{"formula": "tetragonal Mn₂MgB₂", "sg": "I4/mmm, tetragonal", "xc": "GGA-PBEsol", "ΔH_f [eV/atom]": -0.15}
{"formula": "cubic In₂Sc₆N", "sg": "Fm3̄m, cubic", "xc": "r2SCAN-L", "ΔH_f [eV/atom]": -0.77}
{"formula": "PbB2O4", "sg": "Cccm", "xc": "MACE-MPA-0 (machine-learned potential)", "ΔH_f [eV/atom]": -2.17, "experiment": "PbB2O4 (phase not stated): formation enthalpy = -372 kcal/mol (polycrystal, 298 K, solution calorimetry)"}
{"formula": "tetragonal AlRu₅Ti₄", "sg": "P4/mmm, tetragonal", "xc": "vdW-DF-cx", "remark": "doubtful: it includes the strain energy of another functional's geometry", "ΔH_f [eV/atom]": -0.79}
{"formula": "orthorhombic ordered Sn₀.₂Ge₀.₄Si₀.₄", "sg": "Imm2, orthorhombic", "xc": "GGA-PBEsol", "ΔH_f [eV/atom]": 0.08}
{"formula": "tetragonal Pt₈Nb", "sg": "I4/mmm, tetragonal", "xc": "PET-OMat-S (machine-learned potential)", "ΔH_f [eV/atom]": -0.39}
{"formula": "orthorhombic SnNa₂S₂Te", "sg": "Imm2, orthorhombic", "xc": "r²SCAN", "ΔH_f [eV/atom]": -0.88}
{"formula": "C3H5NO2", "sg": "P-1", "xc": "r2SCAN+D3(BJ)", "ΔH_f [eV/atom]": -0.50}
{"formula": "MgCoPt2B", "sg": "P4/mmm", "xc": "r²SCAN", "ΔH_f [eV/atom]": -0.36}
{"formula": "orthorhombic C₂Cl₆Br₅SeTa", "sg": "Cmc2₁, orthorhombic", "xc": "rVV10", "ΔH_f [eV/atom]": -0.55}
{"formula": "tetragonal CdGe₄Se₅", "sg": "I4/mmm, tetragonal", "xc": "optPBE-vdW", "ΔH_f [eV/atom]": -0.29}
{"formula": "cubic MnCrVGe", "sg": "F4̄3m, cubic", "xc": "RPA@PBEsol", "remark": "doubtful: it includes the strain energy of another functional's geometry", "ΔH_f [eV/atom]": -0.22}
{"formula": "CsKSnF6", "sg": "P312", "xc": "DFT-LDA", "remark": "doubtful: it includes the strain energy of another functional's geometry", "ΔH_f [eV/atom]": -2.91}
{"formula": "ZrNi2Al5", "sg": "I4/mmm", "xc": "r²SCAN", "ΔH_f [eV/atom]": -0.64}
{"formula": "orthorhombic Fe₄NbHf₂Ge₄", "sg": "Immm, orthorhombic", "case": "in the ferromagnetic phase", "xc": "DFT-LDA", "remark": "doubtful: it includes the strain energy of another functional's geometry", "ΔH_f [eV/atom]": -0.44}
{"formula": "cubic InSc₃", "xc": "DFT-LDA", "ΔH_f [eV/atom]": -0.36}
{"formula": "Co2NiAgAl4", "sg": "Pmm2", "xc": "r²SCAN", "remark": "doubtful", "ΔH_f [eV/atom]": -0.38}
{"formula": "hexagonal SrNa₄CS", "sg": "P6̄m2, hexagonal", "xc": "r²SCAN", "ΔH_f [eV/atom]": -0.02}
{"formula": "rhombohedral AgKC₂N₂", "sg": "R3̄m, rhombohedral", "xc": "PET-MAD-S 1.6 (machine-learned potential)", "ΔH_f [eV/atom]": -0.08, "experiment": "AgKC2N2 (P-31c): formation enthalpy = -16.3 kJ/mol (298.15 K)"}
{"formula": "cubic Ag₃Co", "sg": "Pm3̄m, cubic", "xc": "r2SCAN+rVV10", "remark": "doubtful: it includes the strain energy of another functional's geometry", "ΔH_f [eV/atom]": 0.26}
{"formula": "orthorhombic C₃H₅As₃O₈", "sg": "Cmc2₁, orthorhombic", "xc": "HSE06+D3(BJ)", "ΔH_f [eV/atom]": -0.56}
{"formula": "rhombohedral Ni₃Fe₃Cu", "sg": "R3m, rhombohedral", "xc": "GGA-PBEsol", "remark": "doubtful", "ΔH_f [eV/atom]": 0.06}
{"formula": "rhombohedral P₂S₂Se", "sg": "R3̄m, rhombohedral", "xc": "rev-vdW-DF2", "ΔH_f [eV/atom]": 0.00}
{"formula": "rhombohedral SnGe₁₁Si₂", "sg": "R3m, rhombohedral", "xc": "MACE-MPA-0 (machine-learned potential)", "ΔH_f [eV/atom]": 0.03}
{"formula": "orthorhombic Ni₃IrGe₂Si₂", "sg": "Amm2, orthorhombic", "xc": "GGA-PBEsol", "ΔH_f [eV/atom]": -0.39}
{"formula": "hexagonal Co₃Ti₃Ge₂Si", "sg": "P6̄2m, hexagonal", "xc": "SCAN", "remark": "doubtful: it includes the strain energy of another functional's geometry", "ΔH_f [eV/atom]": -0.69}
{"formula": "orthorhombic HgCu₂GeS₄", "sg": "Ama2, orthorhombic", "xc": "r²SCAN", "ΔH_f [eV/atom]": -0.28}
{"formula": "cubic Cu₃Nb", "sg": "Fm3̄m, cubic", "xc": "r²SCAN", "ΔH_f [eV/atom]": 0.10}
{"formula": "monoclinic SnPb₅S₆", "sg": "C2/m, monoclinic", "xc": "MACE-MPA-0 (machine-learned potential)", "ΔH_f [eV/atom]": -0.52}
{"formula": "IrCo3Al4", "sg": "P4/mmm", "xc": "GGA-PBEsol", "ΔH_f [eV/atom]": -0.70}
{"formula": "K2TaBiSe6", "sg": "R3", "xc": "HSE", "remark": "doubtful: it includes the strain energy of another functional's geometry", "ΔH_f [eV/atom]": -0.59}
{"formula": "orthorhombic CaSr₄Ba", "sg": "Amm2, orthorhombic", "xc": "PET-OMat-S (machine-learned potential)", "ΔH_f [eV/atom]": 0.02}